Within PET-OMat-S (machine-learned potential), an As substitutional on Al (AsAl) in Al3Fe2Si [Fd-3m] (substituted fraction x = 1/12) is found to have a substitution energy of 1.31 eV.
Cd substituting for Zn in ilmenite-type ZnTiO3 [R-3] (1 in 8) was studied in r2SCAN, where its substitution energy equals 0.83 eV.
A Ga substitutional on Cd (GaCd) (site 4 of 4) in HgCd4SeTe4 [P1] (substituted fraction x = 1/12) was studied in HSE06, where its substitution energy equals 1.09 eV.
A Hg substitutional on Ga (HgGa) (next to 4 As) in Al3Ga3P4As2 [P-4m2] (substituted fraction x = 1/12) was studied in r2SCAN, where its substitution energy equals 1.90 eV.
In substituting for Ge in TaNbGe [Pnma] (1 in 8) was studied in HSE06 (remark: doubtful: it includes the strain energy of another functional's geometry), where its substitution energy equals 2.18 eV.
Within SevenNet-l3i5 (machine-learned potential), an As substitutional on Sb (AsSb) in CuTi5Sb3 [P63/mcm] (substituted fraction x = 1/12) is found to have a substitution energy of -0.63 eV.
Within SevenNet-l3i5 (machine-learned potential), V substituting for Mn in MnIr7 [I4/mmm] (1 in 4) is found to have a substitution energy of -1.41 eV.
Within rVV10, a Pb substitutional on W (PbW) in 2H-tungsten disulphide (substituted fraction x = 1/8) is found to have a substitution energy of 6.34 eV.
Within optB88-vdW, a Ta substitutional on Hf (TaHf) (14-fold site) in Hf4O [C2/c] (substituted fraction x = 1/24) (remark: doubtful: it includes the strain energy of another functional's geometry) is found to have a substitution energy of 0.81 eV.
Pb substituting for Sn in D019 Ti3Sn [P63/mmc] (1 in 6) was studied in AM05 (remark: doubtful: it includes the strain energy of another functional's geometry), where its substitution energy equals 1.01 eV.
Ga substituting for Al in AgAlSiS4 [I-4] (1 in 5) was studied in WC (remark: doubtful: it includes the strain energy of another functional's geometry), where its substitution energy equals 0.96 eV.
A Ta substitutional on Nb (TaNb) in Nb2Ba4O9 [P63/m] (substituted fraction x = 1/4) was studied in SCAN (remark: doubtful: it includes the strain energy of another functional's geometry), where its substitution energy equals -1.09 eV.
A C substitutional on Se (CSe) in stannite-type CZTSe (substituted fraction x = 1/16) was studied in TM (remark: doubtful: it includes the strain energy of another functional's geometry), where its substitution energy equals 3.64 eV.
Co substituting for Ni in Ni3N [P6322] (1 in 18) was studied in LDA (remark: doubtful: it includes the strain energy of another functional's geometry), where its substitution energy equals 0.03 eV.
Within HSE06, an In substitutional on Nb (InNb) in a sheet of niobium oxide dibromide (NbOBr2) (substituted fraction x = 1/8) is found to have a substitution energy of 2.97 eV.
Sn substituting for In in InGa5BAs7 [R3m] (1 in 4) was studied in LDA (remark: doubtful: it includes the strain energy of another functional's geometry), where its substitution energy equals 0.49 eV.
Within PBEsol, a Pb substitutional on In (PbIn) (9-fold site) in In3AuCo [P3m1] (substituted fraction x = 1/18) is found to have a substitution energy of 0.82 eV.
A substitutional Cd atom (CdW) (14-fold site) in beta-tungsten (substituted fraction x = 1/32) was studied in HSE06, where its substitution energy equals 3.06 eV.
Within r2SCAN, a Ni substitutional on Cu (NiCu) in Cu4YMg [F-43m] (substituted fraction x = 1/16) (remark: doubtful) is found to have a substitution energy of -0.04 eV.
Within LDA, a P substitutional on Se (PSe) (site 3 of 4) in MoW3S2Se4Te2 [P3m1] (substituted fraction x = 1/12) (remark: doubtful: it includes the strain energy of another functional's geometry) is found to have a substitution energy of 0.95 eV.
A Mo substitutional on Ta (MoTa) in Ir2TaZrSi2 [P21/m] (substituted fraction x = 1/4) was studied in PBEsol, where its substitution energy equals 0.70 eV.
Within vdW-DF-cx, a Mg substitutional on Li (MgLi) in LiCl2 [P-1] (substituted fraction x = 1/8) (remark: doubtful: it includes the strain energy of another functional's geometry) is found to have a substitution energy of -0.76 eV.
Within optB88-vdW, a Ca substitutional on Sr (CaSr) in tetragonal CuSrO2 (substituted fraction x = 1/8) (remark: doubtful: it includes the strain energy of another functional's geometry) is found to have a substitution energy of -0.15 eV.
Within rev-vdW-DF2, a Pt substitutional on In (PtIn) in TiAl3-type InPd3 [I4/mmm] (substituted fraction x = 1/8) (remark: doubtful: it includes the strain energy of another functional's geometry) is found to have a substitution energy of 1.65 eV.